Relaxed structures from a DFT study of interstitial Au in Ga7AlAs8 (F-43m)

They can include metastable forms and reference structures, such as a clean host or a free molecule. Learned potentials proposed many of the starting structures, and made any amorphous part.

A periodic cell (Al4As32AuGa28, charge -1), relaxed in r2SCAN with forces of up to 0.18 eV/Å left:
65
Lattice="0 11.3396 0 -11.3396 0 0 0 0 11.3396" pbc="T T T"
As -4.178 4.274 1.347
As -7.051 1.431 1.391
As -1.391 1.441 1.392
As -9.934 4.28 1.37
As -7.064 7.148 1.351
As -1.396 7.126 1.401
As -9.875 9.927 1.365
As -4.235 9.94 1.396
Ga -5.611 2.879 2.749
Ga -8.563 5.779 2.708
Ga -8.486 0.007 2.793
Ga -2.825 0.034 2.801
Ga -11.322 2.845 2.811
Ga -2.82 5.703 2.813
Ga -5.637 8.511 2.822
Ga -11.331 8.564 2.804
As -6.862 4.584 3.9
As -9.915 1.405 4.148
As -4.246 1.446 4.215
As -1.407 4.267 4.224
As -9.928 7.119 4.215
As -7.067 9.927 4.229
As -1.403 9.972 4.218
As -4.196 7.13 4.253
Al -11.306 0.031 5.619
Ga -2.836 2.854 5.649
Au -7.508 2.988 5.55
Ga -11.328 5.681 5.648
Al -5.632 5.702 5.629
Ga -8.473 8.487 5.648
Ga -2.761 8.523 5.618
Ga -5.574 11.283 5.635
Ga -9.501 1.831 6.659
As -9.91 9.89 7.042
As -1.4 1.464 7.054
As -9.918 4.319 7.082
As -4.24 4.283 7.066
As -7.051 7.087 7.068
As -1.386 7.111 7.052
As -4.16 9.903 7.058
As -6.855 1.285 7.21
Ga -8.546 0.007 8.487
Ga -2.781 0.029 8.472
Ga -0.029 2.947 8.518
Ga -8.492 5.687 8.494
Ga -2.83 5.721 8.461
Ga -11.304 8.5 8.48
Ga -5.641 8.534 8.468
Ga -5.564 2.85 8.556
As -4.167 1.423 9.945
As -9.929 1.462 9.926
As -7.062 4.259 9.908
As -1.443 4.334 9.918
As -9.888 7.109 9.914
As -4.244 7.115 9.895
As -1.38 9.934 9.898
As -7.049 9.964 9.876
Ga -11.314 0.018 11.332
Al -5.638 0.016 11.315
Ga -8.483 2.848 11.337
Ga -2.768 2.86 11.318
Al -11.337 5.715 11.313
Ga -5.649 5.685 11.318
Ga -8.451 8.547 11.272
Ga -2.818 8.528 11.313

A periodic cell (Al4As32AuGa28, charge -1), relaxed in r2SCAN with forces of up to 0.17 eV/Å left:
65
Lattice="0 11.3396 0 -11.3396 0 0 0 0 11.3396" pbc="T T T"
Ga -2.759 8.526 0.014
Ga -8.551 8.62 0.032
As -7.042 1.453 1.402
As -1.416 1.451 1.387
As -9.889 4.272 1.397
As -4.226 4.294 1.383
As -7.097 7.135 1.443
As -1.347 7.116 1.421
As -4.234 9.929 1.398
As -9.96 10.005 1.426
Ga -2.818 0.017 2.807
Ga -8.493 0.056 2.806
Ga -11.324 2.861 2.806
Ga -5.623 2.88 2.788
Ga -8.482 5.688 2.838
Ga -2.815 5.709 2.804
Ga -11.29 8.532 2.823
Ga -5.647 8.523 2.844
As -9.908 1.45 4.231
As -4.232 1.47 4.193
As -7.041 4.266 4.216
As -1.409 4.281 4.218
As -9.902 7.116 4.234
As -4.221 7.109 4.247
As -7.089 9.959 4.22
As -1.35 9.956 4.187
Al -11.315 0.024 5.643
Ga -5.687 0.087 5.576
Ga -8.491 2.873 5.627
Ga -2.814 2.854 5.643
Ga -11.337 5.702 5.629
Al -5.647 5.676 5.646
Ga -2.771 8.566 5.595
Ga -8.49 8.525 5.651
As -4.052 10.197 6.826
As -9.929 4.271 7.026
As -7.074 7.087 6.996
As -1.407 7.112 7.048
As -7.088 1.443 7.05
As -1.349 1.479 7.051
As -4.23 4.258 7.07
As -9.914 9.942 7.066
Au -4.886 8.408 8.176
Ga -8.511 5.672 8.43
Ga -8.489 0.011 8.49
Ga -2.773 0.082 8.452
Ga -11.276 2.848 8.467
Ga -5.646 2.821 8.483
Ga -2.74 5.618 8.474
Ga -0.001 8.52 8.484
Ga -6.762 7.468 9.594
As -9.899 1.434 9.889
As -4.23 1.42 9.907
As -7.085 4.225 9.881
As -1.334 4.231 9.896
As -9.924 7.121 9.903
As -7.099 9.997 9.933
As -1.412 9.958 9.885
As -4.047 6.96 10.014
Al -5.663 0.011 11.327
Ga -0.008 0.049 11.299
Ga -8.482 2.831 11.319
Ga -2.823 2.868 11.304
Al -11.31 5.688 11.32
Ga -5.705 5.681 11.331

A periodic cell (Al4As32AuGa28, atomic moments summing to 0.6 μB), relaxed in r2SCAN with forces of up to 0.17 eV/Å left:
65
Lattice="0 11.3396 0 -11.3396 0 0 0 0 11.3396" pbc="T T T"
As -4.169 4.276 1.343
As -7.061 7.155 1.347
As -7.058 1.432 1.391
As -1.379 1.433 1.401
As -9.932 4.271 1.374
As -1.393 7.116 1.398
As -9.875 9.932 1.385
As -4.243 9.94 1.389
Ga -5.59 2.866 2.725
Ga -8.578 5.797 2.698
Ga -2.83 0.027 2.797
Ga -11.337 2.87 2.817
Ga -2.819 5.706 2.812
Ga -5.627 8.508 2.821
Ga -11.336 8.554 2.806
Ga -8.453 11.338 2.808
As -6.815 4.632 3.83
As -10.003 1.325 4.152
As -4.247 1.44 4.217
As -1.414 4.27 4.232
As -9.93 7.123 4.227
As -7.056 9.919 4.236
As -1.441 9.934 4.21
As -4.188 7.132 4.256
Au -7.268 3.123 5.607
Ga -11.335 5.679 5.636
Al -5.622 5.709 5.625
Ga -2.773 8.511 5.644
Ga -5.582 11.284 5.638
Al -0.042 11.311 5.624
Ga -2.829 2.845 5.65
Ga -8.481 8.504 5.65
Ga -9.351 2.048 6.397
As -9.927 9.917 7.041
As -1.404 1.44 7.066
As -9.989 4.303 7.144
As -4.228 4.28 7.065
As -7.063 7.083 7.055
As -1.376 7.104 7.066
As -4.179 9.902 7.071
As -6.873 1.29 7.228
Ga -8.568 0.014 8.489
Ga -2.791 0.004 8.494
Ga -0.07 2.904 8.549
Ga -8.467 5.673 8.493
Ga -2.832 5.72 8.472
Ga -11.302 8.502 8.495
Ga -5.665 8.528 8.468
Ga -5.551 2.858 8.572
As -9.939 1.461 9.918
As -7.055 4.255 9.915
As -1.457 4.317 9.926
As -9.887 7.09 9.906
As -4.252 7.122 9.897
As -1.379 9.923 9.913
As -7.076 9.964 9.868
As -4.172 1.411 9.953
Ga -11.312 0.006 11.335
Al -5.657 0.008 11.31
Ga -8.485 2.848 11.329
Ga -2.769 2.846 11.327
Ga -5.643 5.686 11.321
Al 0 5.699 11.31
Ga -8.467 8.546 11.271
Ga -2.822 8.521 11.322

A periodic cell (Al8As64AuGa56, atomic moments summing to 0.6 μB), relaxed in r2SCAN:
129
Lattice="-11.3396 0 11.3396 0 11.3396 11.3396 -11.3396 11.3396 0" pbc="T T T"
As -1.423 1.422 1.416
As -4.257 4.256 1.41
As -7.094 7.094 1.409
As -9.936 9.926 1.396
Ga -11.329 8.526 2.835
Ga -8.536 11.317 2.837
As -4.253 1.419 4.246
As -7.086 4.259 4.25
As -1.419 4.253 4.246
As -9.916 7.098 4.242
As -4.255 7.091 4.245
As -7.097 9.917 4.245
As -9.936 12.746 4.247
As -12.74 9.941 4.252
Ga -5.67 0.003 5.665
Ga -2.836 2.837 5.668
Ga -11.31 5.688 5.676
Al -5.673 5.68 5.663
Ga -8.51 8.509 5.667
Ga -14.133 8.556 5.702
Al -11.339 11.347 5.671
Ga -5.683 11.311 5.676
Ga -8.549 14.137 5.702
As -7.087 1.421 7.082
As -9.919 4.252 7.087
As -4.259 4.258 7.076
As -12.747 7.087 7.097
As -7.09 7.091 7.082
As -1.422 7.084 7.081
As -15.592 9.937 7.096
As -9.923 9.927 7.083
As -4.255 9.915 7.087
As -7.081 12.75 7.098
As -12.757 12.759 7.086
As -9.938 15.589 7.093
Ga -5.666 2.838 8.499
Ga -14.168 5.678 8.533
Ga -8.507 5.674 8.498
Ga -2.836 5.664 8.5
Ga -17.012 8.516 8.505
Ga -11.326 8.506 8.51
Ga -5.672 8.507 8.502
Ga -14.17 11.34 8.504
Ga -8.499 11.329 8.511
Ga -11.338 14.174 8.506
Ga -5.675 14.174 8.537
Ga -8.522 17.009 8.509
As -9.947 1.423 9.893
As -12.75 4.255 9.928
As -7.092 4.257 9.909
As -15.598 7.098 9.924
As -9.913 7.087 9.928
As -4.256 7.09 9.909
As -18.437 9.925 9.906
As -12.752 9.921 9.923
As -7.078 9.919 9.931
As -1.428 9.943 9.896
As -15.589 12.749 9.907
As -9.918 12.754 9.92
As -4.25 12.752 9.924
As -12.742 15.593 9.91
As -7.099 15.597 9.927
As -9.928 18.44 9.905
Ga -8.547 2.86 11.299
Al -11.347 5.681 11.333
Ga -5.676 5.677 11.319
Ga -14.18 8.51 11.335
Ga -8.491 8.498 11.346
Ga -2.857 8.541 11.305
Al -17.008 11.325 11.304
Ga -11.328 11.333 11.34
Al -5.672 11.352 11.336
Ga -14.13 14.138 11.293
Ga -8.511 14.182 11.337
Al -11.325 17.015 11.311
As -15.572 15.562 12.639
As -9.941 4.264 12.74
As -15.603 9.924 12.738
As -4.261 9.938 12.743
As -18.516 12.695 12.67
As -9.924 15.603 12.739
As -12.713 18.497 12.684
As -12.763 7.092 12.751
As -7.074 7.079 12.769
As -9.914 9.914 12.759
As -12.742 12.746 12.762
As -7.092 12.762 12.752
Ga -17.096 14.023 14.079
Ga -14.052 17.091 14.11
Ga -11.339 2.839 14.169
Ga -14.177 5.674 14.168
Ga -8.529 5.674 14.164
Ga -17.01 8.508 14.166
Ga -11.343 8.506 14.173
Ga -5.667 8.53 14.17
Ga -14.162 11.302 14.16
Ga -8.504 11.344 14.172
Ga -2.836 11.338 14.171
Ga -11.304 14.174 14.163
Ga -5.674 14.178 14.169
Ga -8.505 17.009 14.166
Au -15.847 15.799 15.343
As -9.932 7.092 15.584
As -12.747 9.918 15.593
As -7.093 9.931 15.588
As -15.609 12.674 15.567
As -9.915 12.754 15.589
As -18.544 15.573 15.614
As -12.68 15.613 15.574
As -15.567 18.54 15.62
Ga -11.342 5.67 17.004
Ga -14.176 8.506 17.001
Ga -8.533 8.53 16.995
Al -11.362 11.368 17
Ga -14.239 14.243 16.959
Ga -8.504 14.179 17.001
Al -17.063 17.072 17.087
As -9.948 9.945 18.408
As -12.799 12.793 18.383
As -15.623 15.624 18.501
As -18.481 18.473 18.452
Ga -11.348 8.517 19.828
Ga -8.517 11.344 19.828
Ga -14.181 11.363 19.818
Ga -11.368 14.18 19.817
Ga -11.355 11.352 22.665
Ga -14.177 14.179 22.672
Ga -17.015 17.015 22.675
Ga -19.85 19.848 22.665

A periodic cell (Al4As32AuGa28, charge -1), relaxed in r2SCAN with forces of up to 0.17 eV/Å left:
65
Lattice="0 11.3396 0 -11.3396 0 0 0 0 11.3396" pbc="T T T"
Ga -8.481 2.848 0.001
As -4.174 4.277 1.347
As -7.049 7.151 1.345
As -7.045 1.427 1.389
As -1.389 1.447 1.389
As -9.921 4.282 1.376
As -1.392 7.119 1.397
As -9.87 9.929 1.367
As -4.227 9.941 1.391
Ga -5.601 2.875 2.741
Ga -8.517 5.765 2.711
Ga -8.479 0.006 2.799
Ga -2.821 0.034 2.797
Ga -11.313 2.843 2.813
Ga -2.81 5.699 2.815
Ga -5.628 8.514 2.819
Ga -11.321 8.553 2.796
As -6.861 4.536 3.931
As -9.902 1.411 4.159
As -4.246 1.447 4.21
As -1.403 4.262 4.228
As -9.913 7.109 4.203
As -4.193 7.128 4.249
As -7.062 9.924 4.231
As -1.399 9.961 4.207
Al -11.313 0.019 5.61
Ga -2.843 2.854 5.648
Ga -11.321 5.684 5.64
Al -5.628 5.7 5.623
Ga -8.474 8.481 5.644
Ga -2.766 8.528 5.617
Ga -5.597 11.314 5.635
Au -7.764 3.137 5.652
Ga -9.583 1.754 6.725
As -1.414 1.458 7.049
As -1.385 7.112 7.046
As -9.9 9.886 7.042
As -4.173 9.92 7.047
As -9.895 4.334 7.078
As -4.241 4.282 7.064
As -7.045 7.088 7.062
As -6.901 1.337 7.172
Ga -2.791 0.029 8.472
Ga -5.581 2.849 8.542
Ga -0.014 2.93 8.506
Ga -8.478 5.702 8.503
Ga -2.825 5.717 8.455
Ga -11.301 8.5 8.477
Ga -5.623 8.524 8.455
Ga -8.5 11.323 8.499
As -4.176 1.43 9.938
As -9.912 1.45 9.925
As -7.06 4.26 9.91
As -1.425 4.33 9.904
As -9.886 7.114 9.918
As -4.231 7.114 9.892
As -7.026 9.942 9.88
As -1.376 9.939 9.892
Ga -11.309 0.018 11.332
Al -5.632 0.015 11.313
Ga -2.765 2.865 11.307
Al -11.327 5.709 11.315
Ga -5.638 5.685 11.311
Ga -8.449 8.546 11.277
Ga -2.805 8.53 11.309

A periodic cell (Al8As64AuGa56, charge +1), relaxed in r2SCAN:
129
Lattice="-11.3396 0 11.3396 0 11.3396 11.3396 -11.3396 11.3396 0" pbc="T T T"
Ga -2.829 2.834 0.004
As -1.41 1.414 1.42
As -4.247 4.251 1.418
As -7.083 7.077 1.413
As -9.923 9.915 1.405
Ga -2.833 0.002 2.836
Ga -8.495 5.66 2.833
Ga -11.325 8.507 2.838
Ga -11.339 14.174 2.837
Ga -8.518 11.3 2.852
As -9.912 7.083 4.247
As -12.749 9.919 4.246
As -7.079 9.896 4.245
As -9.936 12.725 4.243
As -4.249 1.416 4.252
As -1.415 4.247 4.254
As -7.076 4.25 4.251
As -4.244 7.077 4.252
Ga -8.491 2.832 5.664
Ga -11.317 5.664 5.666
Al -5.662 5.665 5.665
Ga -14.091 8.525 5.737
Ga -8.502 8.495 5.674
Ga -2.819 8.479 5.669
Ga -17.001 11.339 5.666
Al -11.336 11.319 5.673
Ga -5.663 11.297 5.664
Ga -8.536 14.042 5.74
Ga -14.164 14.162 5.67
Ga -11.332 16.997 5.666
As -7.078 1.413 7.087
As -9.915 4.243 7.082
As -4.242 4.248 7.076
As -12.722 7.059 7.114
As -7.077 7.082 7.078
As -1.4 7.069 7.093
As -15.588 9.915 7.087
As -9.912 9.916 7.092
As -4.232 9.908 7.079
As -12.741 12.743 7.08
As -7.046 12.712 7.115
As -9.904 15.58 7.083
Ga -8.507 0.01 8.505
Ga -14.175 5.662 8.52
Ga -8.505 5.673 8.487
Ga -11.311 8.496 8.52
Ga -5.664 8.504 8.489
Ga -14.154 11.321 8.488
Ga -8.485 11.305 8.523
Ga -16.988 14.167 8.488
Ga -11.314 14.159 8.483
Ga -5.659 14.18 8.52
Ga -14.167 16.994 8.496
Ga -8.509 17.013 8.516
Ga -17.006 8.549 8.552
As -9.935 1.428 9.91
As -7.086 4.244 9.887
As -12.754 4.252 9.929
As -15.592 7.09 9.924
As -9.905 7.073 9.933
As -4.242 7.093 9.898
As -18.439 9.945 9.943
As -12.742 9.914 9.92
As -7.068 9.898 9.936
As -1.413 9.936 9.906
As -15.581 12.726 9.902
As -9.904 12.746 9.912
As -4.245 12.759 9.927
As -12.711 15.589 9.89
As -7.089 15.593 9.924
As -9.93 18.425 9.928
Ga -14.013 14.035 11.235
Ga -11.339 0.005 11.334
Ga -8.531 2.873 11.307
Ga -17.003 5.665 11.338
Al -11.343 5.673 11.339
Ga -5.668 5.666 11.279
Ga -14.165 8.497 11.334
Ga -8.477 8.475 11.348
Ga -2.851 8.534 11.313
Al -16.997 11.322 11.331
Ga -11.29 11.302 11.327
Al -5.667 11.344 11.333
Ga -8.495 14.163 11.338
Al -11.327 17.001 11.339
Ga -8.5 19.834 11.338
As -15.447 15.555 12.528
As -18.504 12.705 12.692
As -9.91 15.589 12.748
As -12.736 18.474 12.711
As -9.931 4.259 12.759
As -12.753 7.09 12.754
As -7.057 7.053 12.771
As -15.586 9.911 12.751
As -9.895 9.896 12.76
As -4.251 9.937 12.751
As -12.695 12.7 12.771
As -7.079 12.752 12.754
Ga -16.856 13.88 13.932
Ga -14.06 17.044 14.141
Ga -14.166 5.668 14.17
Ga -8.57 5.715 14.18
Ga -16.996 8.485 14.166
Ga -11.35 8.513 14.171
Ga -5.674 8.535 14.165
Ga -14.138 11.282 14.168
Ga -8.502 11.344 14.17
Ga -11.306 14.167 14.17
Ga -5.666 14.172 14.171
Au -16.478 16.135 14.802
As -9.954 7.125 15.604
As -12.743 9.908 15.606
As -7.091 9.934 15.593
As -15.552 12.686 15.588
As -9.913 12.752 15.598
As -12.731 15.586 15.583
As -15.584 18.516 15.635
As -18.679 15.761 15.841
Ga -8.53 8.544 17.014
Al -11.352 11.359 17.008
Ga -14.201 14.207 16.992
Al -17.077 17.125 17.161
As -9.944 9.954 18.434
As -12.78 12.78 18.406
As -15.613 15.617 18.436
As -18.474 18.534 18.511
Ga -11.335 8.506 19.842
Ga -14.176 11.353 19.833
Ga -11.356 14.182 19.831

A periodic cell (Al8As64AuGa56, charge -1), relaxed in r2SCAN:
129
Lattice="-11.3396 0 11.3396 0 11.3396 11.3396 -11.3396 11.3396 0" pbc="T T T"
Ga -11.352 11.336 0.02
As -1.426 1.419 1.419
As -4.202 4.269 1.371
As -7.087 7.131 1.376
As -9.922 9.916 1.413
Ga -2.84 0.006 2.835
Ga -5.62 2.868 2.763
Ga -8.503 11.335 2.831
As -6.885 4.528 3.967
As -4.255 1.43 4.232
As -1.419 4.255 4.248
As -12.756 9.926 4.246
As -7.084 9.915 4.248
As -9.923 12.755 4.249
As -9.937 7.087 4.25
As -4.202 7.133 4.257
Au -7.569 2.923 5.592
Al -5.625 5.708 5.632
Ga -2.839 2.835 5.667
Ga -14.147 8.484 5.668
Ga -8.497 8.49 5.667
Ga -16.942 11.291 5.652
Al -11.336 11.335 5.667
Ga -5.664 11.331 5.667
As -9.958 4.291 7.113
As -4.256 4.26 7.075
As -12.747 7.079 7.085
As -7.08 7.064 7.074
As -1.429 7.081 7.081
As -15.548 9.888 7.084
As -9.917 9.916 7.08
As -4.245 9.914 7.084
As -12.752 12.755 7.079
As -7.08 12.755 7.086
As -9.918 15.596 7.085
As -6.884 1.254 7.247
Ga -11.405 2.904 8.548
Ga -14.189 5.692 8.508
Ga -8.507 5.656 8.498
Ga -2.839 5.658 8.488
Ga -17.022 8.531 8.508
Ga -11.326 8.493 8.505
Ga -5.674 8.49 8.488
Ga -14.161 11.336 8.507
Ga -8.501 11.333 8.503
Ga -2.845 11.342 8.501
Ga -11.339 14.175 8.503
Ga -11.347 19.805 8.505
Ga -16.938 14.178 8.554
As -7.085 4.237 9.92
As -15.602 7.114 9.917
As -9.905 7.081 9.924
As -4.253 7.078 9.916
As -12.74 9.919 9.922
As -7.075 9.917 9.916
As -1.417 9.917 9.917
As -18.444 9.954 9.911
As -9.916 12.758 9.922
As -4.246 12.759 9.926
As -12.758 15.596 9.917
As -7.082 15.597 9.921
As -9.917 18.427 9.933
As -9.968 1.437 9.959
As -12.792 4.303 9.96
As -15.546 12.75 9.96
Ga -14.161 2.845 11.325
Ga -17.002 5.683 11.334
Al -11.334 5.691 11.349
Ga -19.826 8.533 11.313
Ga -14.169 8.513 11.343
Ga -8.499 8.5 11.331
Ga -2.836 8.503 11.334
Al -17.006 11.336 11.333
Ga -11.326 11.335 11.347
Al -5.665 11.343 11.332
Ga -19.848 14.164 11.35
Ga -8.494 14.176 11.344
Ga -17.009 16.998 11.335
Al -11.341 17.011 11.327
Ga -14.146 14.167 11.355
As -7.066 12.759 12.748
As -9.938 15.596 12.733
As -9.922 4.257 12.753
As -12.738 7.111 12.763
As -7.079 7.084 12.753
As -15.59 9.93 12.754
As -9.899 9.914 12.751
As -4.254 9.923 12.752
As -18.421 12.75 12.754
As -12.747 12.753 12.758
As -15.584 15.587 12.754
As -12.757 18.423 12.751
Ga -8.553 17.08 14.088
Ga -11.34 2.838 14.17
Ga -14.163 5.692 14.167
Ga -8.503 5.668 14.169
Ga -16.994 8.502 14.169
Ga -11.335 8.531 14.186
Ga -14.164 11.333 14.175
Ga -8.495 11.346 14.161
Ga -17.007 14.17 14.171
Ga -11.333 14.17 14.163
Ga -14.169 17.004 14.175
Ga -17.006 19.845 14.176
Ga -11.343 19.844 14.171
As -9.918 12.76 15.503
As -9.918 7.086 15.584
As -7.086 9.92 15.595
As -12.734 9.956 15.608
As -15.592 12.753 15.588
As -18.421 15.594 15.591
As -12.757 15.579 15.589
As -15.585 18.425 15.591
Ga -11.34 5.673 17.005
Ga -14.138 8.537 16.991
Al -11.297 11.379 17.006
Ga -19.84 14.173 17.006
Ga -14.184 14.168 17.018
Al -17.002 17.011 17.008
Ga -11.344 16.995 17.012
Ga -19.838 19.823 17.015
Ga -9.541 13.165 18.013
As -9.955 9.851 18.414
As -12.778 12.764 18.436
As -15.592 15.601 18.427
As -18.41 18.423 18.428
Ga -8.609 11.331 19.836
Ga -17.001 14.178 19.847
Ga -19.841 17.018 19.846

A periodic cell (Al8As64AuGa56, atomic moments summing to 0.5 μB), relaxed in r2SCAN:
129
Lattice="-11.3396 0 11.3396 0 11.3396 11.3396 -11.3396 11.3396 0" pbc="T T T"
As -1.429 1.419 1.419
As -4.202 4.272 1.362
As -7.1 7.124 1.381
As -9.93 9.92 1.414
Ga -0.005 2.835 2.835
Ga -5.668 8.501 2.834
Ga -8.513 11.335 2.835
As -6.845 4.584 3.907
As -4.259 1.433 4.239
As -7.093 9.916 4.25
As -1.422 4.255 4.25
As -9.953 7.096 4.26
As -4.202 7.134 4.25
As -12.765 9.929 4.251
As -9.928 12.756 4.252
Al -5.615 5.728 5.636
Ga -2.836 2.836 5.671
Au -7.219 3.035 5.665
Ga -0.006 5.67 5.671
Ga -8.507 8.499 5.671
Al -11.341 11.336 5.667
Ga -5.677 11.331 5.671
Ga -8.508 14.172 5.668
As -4.252 4.262 7.081
As -12.755 7.078 7.091
As -7.087 7.068 7.068
As -1.424 7.089 7.085
As -15.548 9.886 7.093
As -9.926 9.918 7.084
As -4.259 9.913 7.085
As -12.754 12.755 7.082
As -7.091 12.754 7.088
As -9.925 15.593 7.087
As -10.03 4.296 7.164
As -6.9 1.225 7.287
Ga -8.489 5.651 8.502
Ga -2.834 5.669 8.499
Ga -11.329 8.493 8.505
Ga -5.683 8.492 8.495
Ga -14.156 11.335 8.51
Ga -8.508 11.332 8.504
Ga -2.854 11.336 8.503
Ga -11.345 14.176 8.504
Ga -5.674 14.174 8.507
Ga -8.513 17.015 8.507
Ga -11.353 19.828 8.509
Ga -11.442 2.884 8.567
Ga -16.927 14.182 8.584
As -9.977 1.446 9.943
As -7.085 4.236 9.93
As -15.612 7.111 9.92
As -9.911 7.072 9.917
As -4.26 7.082 9.918
As -18.451 9.945 9.914
As -12.743 9.914 9.926
As -7.087 9.916 9.918
As -1.429 9.92 9.921
As -9.925 12.757 9.92
As -4.259 12.755 9.925
As -12.762 15.595 9.919
As -7.093 15.595 9.921
As -9.927 18.432 9.927
As -12.81 4.295 9.963
As -15.54 12.743 9.97
Al -11.338 5.68 11.343
Ga -19.842 8.528 11.318
Ga -14.177 8.51 11.341
Ga -8.504 8.496 11.33
Ga -2.847 8.505 11.338
Al -17.017 11.341 11.336
Ga -11.331 11.337 11.345
Al -5.676 11.337 11.333
Ga -8.508 14.175 11.338
Ga -17.012 17.006 11.341
Al -11.356 17.018 11.325
Ga -0.02 11.335 11.354
Ga -19.853 14.167 11.353
Ga -14.148 14.174 11.362
As -15.607 9.924 12.748
As -7.081 12.762 12.748
As -9.954 15.592 12.732
As -9.93 4.255 12.757
As -12.744 7.102 12.752
As -7.087 7.085 12.756
As -9.907 9.916 12.752
As -4.261 9.926 12.756
As -18.431 12.75 12.758
As -12.753 12.748 12.763
As -15.595 15.586 12.756
As -12.766 18.427 12.752
Ga -5.609 14.198 14.081
Ga -8.597 17.093 14.086
Ga -14.163 5.687 14.167
Ga -8.509 5.668 14.173
Ga -11.341 8.518 14.177
Ga -14.189 11.334 14.167
Ga -8.477 11.326 14.164
Ga -2.843 11.344 14.176
Ga -17.018 14.173 14.175
Ga -11.371 14.197 14.162
Ga -14.189 17.015 14.168
Ga -17.008 19.841 14.173
Ga -11.358 19.853 14.171
As -10.02 12.673 15.49
As -9.929 7.087 15.589
As -12.781 9.918 15.583
As -7.085 9.913 15.602
As -15.605 12.75 15.59
As -18.431 15.594 15.593
As -12.789 15.585 15.59
As -15.595 18.426 15.595
Ga -14.159 8.523 17.003
Al -11.385 11.321 16.985
Ga -14.198 14.164 17.021
Al -17.015 17.011 17.008
Ga -11.373 16.999 16.993
Ga -19.851 19.832 17.016
Ga -14.152 19.823 17.006
Ga -16.942 22.617 16.995
Ga -9.36 13.414 17.72
As -9.964 9.899 18.406
As -12.775 12.756 18.433
As -15.605 15.598 18.428
As -18.427 18.426 18.428
Ga -14.201 17.027 19.846
Ga -17.028 19.863 19.842
Ga -8.618 11.318 19.872
Ga -14.172 14.173 22.666
Ga -17.017 17.019 22.672

A periodic cell (Al8As64AuGa56, charge +1), relaxed in r2SCAN:
129
Lattice="-11.3396 0 11.3396 0 11.3396 11.3396 -11.3396 11.3396 0" pbc="T T T"
Ga -2.821 2.821 0.012
Ga -5.657 5.656 0.015
Ga -8.489 8.489 0.006
Ga -11.336 11.338 0.001
As -1.405 1.402 1.434
As -4.239 4.235 1.426
As -7.074 7.072 1.427
As -9.916 9.911 1.41
Ga -5.657 2.824 2.847
Ga -8.486 5.651 2.843
Ga -2.826 5.654 2.845
Ga -5.653 8.485 2.842
Ga -14.164 11.325 2.848
Ga -8.513 11.306 2.849
Ga -11.33 14.164 2.846
Ga -11.311 8.513 2.852
As -4.236 1.404 4.261
As -7.069 4.239 4.266
As -1.407 4.233 4.262
As -9.905 7.075 4.252
As -4.237 7.072 4.261
As -12.73 9.92 4.269
As -7.074 9.907 4.253
As -9.919 12.73 4.26
Ga -8.485 2.821 5.676
Ga -11.303 5.655 5.676
Al -5.655 5.66 5.674
Ga -8.491 8.491 5.675
Ga -2.82 8.484 5.677
Ga -16.991 11.33 5.674
Al -11.324 11.328 5.691
Ga -5.653 11.3 5.68
Ga -14.16 14.157 5.683
Ga -11.331 16.988 5.674
Ga -14.049 8.532 5.781
Ga -8.537 14.041 5.784
As -7.068 1.4 7.094
As -9.906 4.234 7.093
As -4.242 4.238 7.087
As -12.705 7.043 7.138
As -7.074 7.075 7.085
As -1.402 7.064 7.096
As -15.574 9.911 7.099
As -9.906 9.904 7.094
As -4.235 9.902 7.095
As -12.742 12.74 7.1
As -7.042 12.701 7.138
As -9.914 15.571 7.099
Ga -14.171 5.648 8.534
Ga -8.496 5.664 8.497
Ga -16.996 8.511 8.529
Ga -11.299 8.492 8.537
Ga -5.665 8.497 8.501
Ga -14.148 11.316 8.513
Ga -8.492 11.296 8.539
Ga -16.99 14.162 8.504
Ga -11.319 14.151 8.513
Ga -5.65 14.171 8.533
Ga -14.161 16.983 8.505
Ga -8.512 16.994 8.53
As -9.928 1.412 9.91
As -12.745 4.24 9.938
As -7.083 4.242 9.905
As -15.588 7.075 9.932
As -9.893 7.066 9.943
As -4.239 7.085 9.902
As -18.423 9.919 9.931
As -12.74 9.898 9.94
As -7.064 9.896 9.95
As -1.412 9.931 9.911
As -15.575 12.727 9.913
As -9.901 12.739 9.936
As -4.237 12.747 9.932
As -12.722 15.576 9.919
As -7.077 15.585 9.933
As -9.92 18.427 9.927
Ga -8.535 2.86 11.312
Al -11.345 5.674 11.342
Ga -5.66 5.666 11.294
Ga -2.855 8.533 11.314
Al -16.995 11.321 11.331
Ga -11.3 11.3 11.347
Al -5.667 11.349 11.343
Ga -14.042 14.042 11.278
Al -11.317 17.001 11.334
Ga -14.171 8.49 11.352
Ga -8.472 8.472 11.363
Ga -8.493 14.169 11.351
As -15.508 15.527 12.562
As -18.495 12.711 12.696
As -12.713 18.492 12.704
As -9.942 4.251 12.751
As -7.049 7.047 12.786
As -12.758 7.076 12.768
As -15.594 9.913 12.759
As -9.894 9.891 12.771
As -4.252 9.938 12.752
As -12.705 12.701 12.792
As -7.078 12.755 12.765
As -9.915 15.59 12.759
Ga -17.05 13.977 14.105
Ga -14.004 17.049 14.103
Ga -8.544 5.669 14.174
Ga -11.343 8.497 14.178
Ga -5.666 8.537 14.174
Ga -14.159 11.292 14.184
Ga -8.497 11.34 14.176
Ga -11.301 14.163 14.183
Au -16.299 16.251 14.88
As -9.935 7.088 15.598
As -12.741 9.905 15.61
As -7.087 9.931 15.597
As -15.582 12.712 15.593
As -9.904 12.746 15.601
As -12.721 15.587 15.59
As -18.592 15.566 15.686
As -15.551 18.574 15.665
Ga -8.528 8.527 17
Al -11.347 11.354 17.008
Ga -14.203 14.203 16.996
Al -17.08 17.082 17.146
As -9.936 9.935 18.424
As -12.776 12.775 18.404
As -15.612 15.609 18.445
As -18.486 18.486 18.484
Ga -14.17 11.349 19.833
Ga -11.35 14.17 19.835
Ga -22.675 19.842 19.841
Ga -19.839 22.672 19.843
